{"formula": "HfBaSi3O9", "sg": "P-6c2", "case": "at 600 K", "xc": "r²SCAN", "median phonon mean free path for heat conduction [nm]": 15, "κ-weighted median phonon speed [km s⁻¹]": 2.7, "median relaxation time τ of the heat carriers [ps]": 4.4}
{"formula": "PtBaGeO6", "sg": "P312", "case": "at 300 K", "xc": "r²SCAN", "median phonon mean free path for heat conduction [nm]": 22, "κ-weighted median phonon speed [km s⁻¹]": 2.3, "median relaxation time τ of the heat carriers [ps]": 10}
{"formula": "InGd3O6", "sg": "R-3", "case": "at 600 K", "xc": "r²SCAN", "median phonon mean free path for heat conduction [nm]": 51, "κ-weighted median phonon speed [km s⁻¹]": 2.6, "median relaxation time τ of the heat carriers [ps]": 17}
{"formula": "europous chloride", "sg": "Pnma", "case": "at 300 K", "xc": "r²SCAN+rVV10", "median phonon mean free path for heat conduction [nm]": 8.9, "κ-weighted median phonon speed [km s⁻¹]": 1.7, "median relaxation time τ of the heat carriers [ps]": 4.9}